According to HSE06-D3(BJ), the band of the Si-O stretch of O bonded to Hf and Si (mixed with the antisymmetric Hf-O stretch of O bonded to Hf and Si; the lower in wavenumber of 2 such; one mode per cell) at the reacting site before the step (O)2HfCl2* + H2O → (O)2HfCl(OH)* + HCl (earlier: HfCl4 binds at O-H and loses Cl as HCl, then the grafted group loses Cl as HCl to another O-H) on a-SiO₂ (4.1 OH/nm²) (supercell cross-section 1.5 nm²) (remark: such values missed their lab check in r2SCAN+rVV10; one small patch, and a learned potential made the glass) has a harm. freq. of 1019 cm-1.
According to r2SCAN+rVV10, the band of the C-H stretch of CH2 bonded to C and N (the higher in wavenumber of 2 such; 3 modes per cell) at the reacting site after the step N-H* + Hf(NEtMe)4 → N-Hf(NEtMe)3* + HNEtMe on (2×1)-reconstructed Si(100) surface with each dimer capped by one NH₂ and one H and all NH₂ on the same side of the row (supercell cross-section 1.2 nm²) (remark: the product may have lower forms) has an intensity-weighted band centre (harmonic) of 2999 cm-1, an anharmonic frequency (Morse estimate) of 2867 cm-1 and a harmonic frequency with H replaced by D of 2215 cm-1.
At the r2SCAN+rVV10 level, the band of the bend of OH bonded to Ga and W (mixed with the W-F stretch of F bonded to W; the lower in wavenumber of 2 such; one mode per cell) at the reacting site before the step O-H* + O-WF5* → (O)2WF4* + HF (earlier: WF6 binds at O-H and loses F as HF) on a-InGaZnO₄ (6.9 OH/nm²) (supercell cross-section 1.2 nm²) (remark: such values missed their lab check in r2SCAN+rVV10; one small patch, and a learned potential made the glass) shows a harm. freq. of 700 cm-1.